Computed values

AgCu4Sn (F-43m, No. 216), point defect Pb_{Sn}, 1/4 substitution; MS2; D(E) averaged from about 0.4 eV below to about 0.4 eV above E_F: 0.369 states/eV per atom
Fe4GaZn(110) surface (C2/m, No. 12), 3.5-Å-thick slab; HISS (remark: doubtful: it includes the strain energy of another functional's geometry); surface energy σ: 1.76 J/m2
AgAu7In2Sn2 (C2/m, No. 12), point defect Al_{Sn}, 1/4 substitution; AM05 (remark: doubtful); D(E) averaged from about 0.4 eV below to about 0.4 eV above E_F: 0.379 states/eV per atom
Al2C4Ta5W (P-3m1, No. 164), neutral point defect v_{Ta} (site 3 of 3), 48-site supercell, all Δμ = 0 relative to the elemental phases; r²SCAN+SOC; E_form: 4.54 eV
NbO8Ti2V(010) surface (Imm2, No. 44), 9.8-Å-thick slab; PBEsol; work function φ: 5.26 eV
MnN (Fm-3m); PBEsol (remark: not the ground state); a-axis lattice constant: 4.039 angstrom
GaInSSe2 (R3m, No. 160); r²SCAN+rVV10; CBM effective mass: 0.14 m0
AgCl3Mg (P21/m, No. 11); PBEsol; a-axis lattice constant: 7.065 angstrom; cell length b: 3.712 angstrom; cell length c: 8.918 angstrom; D_calc: 3.407 g/cm^3; average nearest-neighbor distance: 2.465 angstrom; angle β between the conventional lattice vectors a and c: 96.22 degrees
Pt5AgSi (P4/mmm), As substituting for Si, 1 in 4; LDA; D(E) averaged from about 0.4 eV below to about 0.4 eV above E_F: 0.732 states/eV per atom
KAgInCl6 (C2), (100) surface, 10.4 Å film; LDA; work function φ: 6.71 eV
Ag4Zn5(100) surface (I4/mmm, No. 139), 12.4-Å-thick slab; HSE06 (remark: doubtful: it includes the strain energy of another functional's geometry); surface energy σ: 0.99 J/m2
CuLi2NiO4 (P2/m, No. 10), point defect Pt_{Ni}, 1/4 substitution; PBEsol; energy of substitution: 0.75 eV